Calculated properties

Crystal & System & Functional & Remark & Result \\
\hline
monoclinic Ga$_2$O$_3$ & complex formed by an interstitial H atom and a Ca dopant on a Ga site, charge 0, on the Ga site with 6 O at 1.94 to 2.07 Å, atom: O with 1 H at 1.01 Å, 2 Ga at 1.90 to 2.07 Å and 1 Ca at 2.32 Å, 1.0 Å from the defect & r2SCAN & - & Bader charge of O (ground state) -1.36 e; change in the Bader charge of O (from the perfect crystal) -0.06 e \\
monoclinic ZrO2(010) between TiN(001) electrodes & O atom (bonded to 3 Zr at 2.08 to 2.22 Å; 2.7 Å from the defect's centre; 4.3 Å into the monoclinic ZrO2(010) from the electrode's outer plane) at an O vacancy (2.0 Å into the monoclinic ZrO2(010) from the electrode's outer plane) in a stack & r2SCAN & one small model of the interface; the stack has a lower, rebuilt form; the stack's own moments are left out & Bader charge of O (ground state) -1.37 e \\
hydroxylated α-Al2O3(0001), with 15.3 bridging OH per nm² & surface O atom (bonded to H and 2 Al, and to Ni of the adsorbate; donating 2 H bonds to O; 0.1 Å above the adsorbate-free surface's top heavy atom) beside the adsorbed product of the step Ni(CO)4 → Ni(CO)3* + CO, coverage 0.73 per nm² & r²SCAN on r²SCAN+rVV10 geometries & the product may have lower forms & Bader charge of O (ground state) -1.47 e; Bader charge of O (with the core hole, counting its charge) -0.94 e \\
m-ZrO$_2$ & complex formed by a Hf dopant on a Zr site and a Cl dopant on an O site, net charge +1, at the O lattice position having 3 Zr atoms 2.05 to 2.16 Å away & r2SCAN & - & Bader charge of O (one atom 3.2 Å from the defect's centre) -1.33 e; Bader charge of O (mean over 2 atoms 3.4 Å from the defect's centre) -1.35 e; Bader charge of O (one atom 3.5 Å from the defect's centre) -1.35 e; Bader charge of Zr (one atom 3.5 Å from the defect's centre) 2.59 e; Bader charge of O (mean over 2 atoms 3.8 Å from the defect's centre) -1.30 e; Bader charge of Zr (one atom 4.4 Å from the defect's centre) 2.66 e \\